DFT results

TiZr2HfN4 in No. 10, carbon substituting for nitrogen (C(N)) (next to 2 Hf, 1 Ti and 3 Zr), site fraction 1/16
functional: TPSS
density of states within about 0.4 eV of the Fermi level: 0.341 states/eV per atom

WGeSi in C2/m, neutral Si vacancy, 36-atom cell
functional: GGA-PBEsol
density of states within about 0.4 eV of the Fermi level: 0.306 states/eV per atom

FeI2 in P-3m1, neutral I vacancy, 24-atom cell
functional: rev-vdW-DF2
density of states within about 0.4 eV of the Fermi level: 0.783 states/eV per atom
spin polarisation near the Fermi level: -31.47 %
net spin moment of the cell: 0.809 μB
largest spin moment on one atom: 3.347 μB

NbPS in No. 71
functional: r²SCAN
density of states within about 0.4 eV of the Fermi level: 0.490 states/eV per atom